An isolated sheet of Y₂CNIBr (on the lattice of La2CNIBr) was studied in PBEsol (remark: doubtful), where its electron work function equals 4.68 eV.
A sheet of GeGaSbTe4 was studied in PBEsol (remark: doubtful), where its electron work function equals 4.99 eV.